Within r2SCAN+rVV10, GeS<sub>4</sub> (P2<sub>1</sub>) is found to have a magnetic moment of 0.00 μ_B/atom.